First-principles data

Sb-substituted 2H-WS$_2$ (P63/mmc, 6.25% of the S sublattice, 2.3×10²¹ dopants/cm³), layered bulk, neutral dopants in a periodic supercell, undoped r2SCAN+rVV10 lattice parameters, without SOC | r²SCAN on r²SCAN+rVV10 geometries (remark: not checked against measurements; its carriers are neither clearly free nor bound) | Sb character at the bottom of the conduction band: 3.6 % | E$_c$(minority spin) − E$_c$(majority spin): 0.021 eV